formula, space group, system, experimental value, method, remark, result
Ru(CH3)Cl3* + H* -> RuCl3* + CH4* step on the Al-terminated RuAl(100) slab, -, -, -, harmonic transition-state theory on rev-vdW-DF2, this method missed its lab check on barriers, "lg(kf/s⁻¹) at 200 °C, site-normalised, unit coverages 5.5; lg(kf/s⁻¹) at 300 °C, site-normalised, unit coverages 6.9; lg(kf/s⁻¹) at 400 °C, site-normalised, unit coverages 7.9"
W_In with added H near the a-HfO2/a-In3GaZn2O8 interface, -, "within non-crystalline In3GaZn2O8, 3.0 Å from interface no. 1", -, HSE, one site in one model; not checked against measurements, "binding energy Eb referenced to an isolated H atom, positive for a bound state, with the defect charge unchanged at +2 1.91 eV"
3C-SiC, F-43m, "interstitial Ga, in the lowest form on its migration path", -, GGA-PBEsol, a rival form or path lies close; not checked against measurements, "P_min (q = +3, EF at VBM), lowest principal value of the elastic dipole tensor Pij (P > 0 for expansion) 17.3 eV; middle principal elastic dipole moment at charge +3, Fermi level at VBM (sign convention: positive expands the crystal) 17.7 eV; largest eigenvalue of the defect force-dipole tensor at charge +3, with the Fermi level at the valence band edge (positive when the defect expands the lattice) 18.7 eV"
amorphous Ta2O5, -, "reaction Ta-O + H2O → Ta-OH + H-O of one molecule with one Ta-O bond, at one 1.81 Å bond picked as typical, with the attacked Ta bonded to 5 O, and the leaving O to 2 Ta at an angle of 141° to the bond", -, transition-state theory on r2SCAN+rVV10, "not checked against measurements; a learned potential made the glass; other bonds change too; may be several orders of magnitude too high; the search is unsure in glasses with a metal; includes the molecule's move from another atom, where it may react more easily; the attacked bond doesn't fully break; no tunnelling or back reaction", "log10(k/s⁻¹) at 25 °C, with the molecule already next to the bond -6.6"
InGaZnO4 (IGZO), P2/m, "Al_Zn–O_i, -1 charge state, on the oxygen site having 2 bonds to gallium of 1.89–1.90 Å and 2 to zinc of 1.99–2.34 Å, gallium and zinc arranged in rows", -, r²SCAN, such values missed their lab check, "O 1s EB(defective) − EB(pristine) in the initial-state picture for an atom 3.1 Å from the defect centre -0.47 eV; O 1s EB(defective) − EB(pristine) in the initial-state picture for an atom 3.3 Å from the defect centre -0.81 eV; initial-state O 1s BE shift vs. pristine bulk (one atom at 3.7 Å from the defect center, lower-valued of 2 distinct environments there) -0.83 eV; initial-state O 1s core-level binding energy shift relative to the pristine crystal for an atom 3.7 Å from the defect center (higher value of 2 inequivalent site types at that distance) -0.60 eV; O 1s EB(defective) − EB(pristine) in the initial-state picture for an atom 5.7 Å from the defect centre -0.69 eV"
Pt2Si (diplatinum silicide), I4/mmm, "(301)-oriented surface, outer planes as cut: Pt/Si/Pt/Pt at depths of 0.0/0.3/0.6/1.3 Å, axes: 4.0 × 4.0 × 6.0 Å", Pt2Si (I4/mmm): work function = 5.6 eV, optB88-vdW//rev-vdW-DF2, not checked against measurements, work function 5.33 eV
amorphous phase of In-Ga-Zn-O with 5:1:3 cation stoichiometry, -, "In atom (neighbours O at 2.10, 2.10, 2.13, 2.22 and 2.23 Å; H at 2.02 Å; nearest metal Zn at 3.26 Å; 2.02 Å from the defect) at interstitial H (charge -1; as H on metal; nearest metals In at 2.0 Å, In at 2.0 Å, Zn at 2.4 Å, Zn at 2.8 Å and In at 3.6 Å)", -, r2SCAN ΔSCF, "not checked against measurements; a learned potential made the glass; usually not the lowest form at this charge; without the cell's charged background, about 0.2 eV higher per unit of positive charge", ΔBE(In 3d) relative to the In mean in the defect-free film -0.36 eV
HCl + GeH2(SiH3)2 reaction yielding GeH2Cl(SiH3) + SiH4 in water, -, "pure water as a continuum only, non-dissociated solutes at 1 mol/L", -, ωB97M-V/SMD//B3LYP-D4, checked against only a few measurements, Gibbs free energy change for the reaction at 25 °C -57.5 kJ mol⁻¹; ΔE_elec of reaction -54.6 kJ mol⁻¹
amorphous In-Ga-Zn oxide (In:Ga:Zn = 4:2:3), -, "O atom (of a hydroxyl; neighbours Zn at 2.00 Å (which has 4 O), In at 2.13 Å (6 O), In at 2.22 Å (6 O); H at 1.026 Å; 1.03 Å from the defect) at interstitial H (charge +1; as a hydroxyl; nearest metals Zn at 2.2 Å, Zn at 2.6 Å, In at 2.6 Å, In at 2.7 Å and In at 2.8 Å)", -, r2SCAN with half a core hole, such values missed their lab check; a learned potential made the glass, chemical shift of the O K absorption edge onset vs. the same atom with the defect absent 1.96 eV; O K-edge XAS centroid shift vs. the same atom in the defect-free structure 1.63 eV
amorphous Si3N4 with 4.3 NH2 and 4.3 NH per nm² versus amorphous SiO2 with 4.1 OH per nm², -, "initial uptake of Mo(C6H6)2 with no inhibitor, precursor at 10 Pa", -, transition-state theory on rev-vdW-DF2//r2SCAN+rVV10 (no better than guessing on published processes), "this method missed its lab check on sticking probabilities; first steps on ideal surfaces, not a film's selectivity; one patch of a glass that a learned potential made; the limits are for a further step that takes 1 s or no time; the slab has a lower form; this approach missed its lab check on selectivity; uptake on Si3N4 may be too low; uptake on SiO2 may be too low", lower bound on log10 of the Si3N4:SiO2 uptake-rate ratio at 150 °C -17.2; lower bound on log10 of the Si3N4:SiO2 uptake-rate ratio at 250 °C -13.8; lower bound on log10 of the Si3N4:SiO2 uptake-rate ratio at 350 °C -11.6; upper limit of the base-10 logarithm of the uptake rate on Si3N4 relative to SiO2 at 150 °C -10.2; upper limit of the base-10 logarithm of the uptake rate on Si3N4 relative to SiO2 at 250 °C -5.7; upper limit of the base-10 logarithm of the uptake rate on Si3N4 relative to SiO2 at 350 °C -2.7
Si (silicon), Fd-3m, "B on Si's site at the perfect 60° dislocation, Burgers vector 1/2⟨110⟩, line along ⟨110⟩, glide plane (111), core structure: glide set, with a 5/7 ring and its core atoms paired along the line, one defect per 15.4 Å of line", -, HSE06 on r2SCAN geometries, the same calculation in r2SCAN missed its lab check, binding energy to the dislocation (positive = attractive) at a Fermi level 0.23 eV above the VBM 0.56 eV; binding energy to the dislocation (positive = attractive) at a Fermi level 0.73 eV above the VBM 0.56 eV
ZnSe (zinc(II) selenide), -, As_i, -, HSE, a lower state may be missing; the guest may have taken a host atom's site; the host's gap may be too narrow; this method missed its lab check, transition level ε(+3/+1) measured from the VBM 0.32 eV; transition level ε(+3/+1) measured down from the CBM 2.10 eV
tetragonal (P42/nmc) Hf0.5Zr0.5O2 with La on 6.25% of the cation sites and compensating vacancies on 1.56% of the O sites, -, "clamped to the polar phase's (001) plane at -3% biaxial strain, in its own lowest orientation, one quasi-random Hf15Zr15La2O63 cell", -, GGA-PBEsol, "the same calculation in r2SCAN+rVV10 missed its lab check; the tetragonal cell is distorted, and is tetragonal only on average; functionals disagree widely", "mean strain-clamped static permittivity, electronic plus ionic 55.3; static εzz at fixed strain (z along both the film normal and the fourfold axis) 22.9; smallest principal component of the clamped static dielectric tensor 21.9; intermediate principal static dielectric constant at constant strain 41.9; largest principal low-frequency dielectric constant, clamped (fixed strain) 102.1"
"alpha-AlF3 (01-12), 5-fold coordinated site", -, "ligand transfer F* + BCl3 → Cl* + BFCl2, which hands Cl to a top Al atom (originally bonded to 5 F), 1.92 nm² surface cell", -, transition-state theory on rev-vdW-DF2//r2SCAN+rVV10, r2SCAN+rVV10 missed its lab check on barriers; a lower path may exist; the products lie above the transition state; the saddle may be that of another motion, log10 of the reaction rate per free site (s⁻¹) from the gas at 1 Torr and 150 °C 3.7; log10 of the reaction rate per free site (s⁻¹) from the gas at 1 Torr and 250 °C 3.1; log10 of the reaction rate per free site (s⁻¹) from the gas at 1 Torr and 350 °C 2.8; log10 of the rate constant (s⁻¹) from the adsorbed state at 150 °C 7.3; log10 of the rate constant (s⁻¹) from the adsorbed state at 250 °C 8.4; log10 of the rate constant (s⁻¹) from the adsorbed state at 350 °C 9.1
amorphous Si3N4 with 4.3 NH2 and 4.3 NH per nm², -, "C atom (bonded to 2 H, N and C) of intact adsorbed BuNH2, coverage 0.86 per nm²", -, r2SCAN ΔSCF on r2SCAN+rVV10 geometries, "not checked against measurements; one small patch, and a learned potential made the glass; the surface is metastable, as it has a lower form; a bond of the surface opens", "core-level C 1s binding-energy shift (relative to C bonded to 2 H, N and C in gaseous BuNH2) -0.24 eV; initial-state part of the C 1s shift (relative to C bonded to 2 H, N and C in gaseous BuNH2) 1.03 eV; final-state (screening) part of the C 1s shift (relative to C bonded to 2 H, N and C in gaseous BuNH2) -1.27 eV"
MoP (molybdenum phosphide), P-6m2, "Cu diffusion via vacancies, on the P sublattice, in a pair with one P vacancy", -, r²SCAN, -, Bader charge on Cu at the saddle point -0.37 e; local magnetic moment on Cu in the transition state 0.0 μ_B; relaxation volume ΔV_rel at the transition state -2.4 Å^3; shortest Cu–Mo separation in the transition-state geometry 2.51 angstrom; shortest Cu–P separation in the transition-state geometry 3.06 angstrom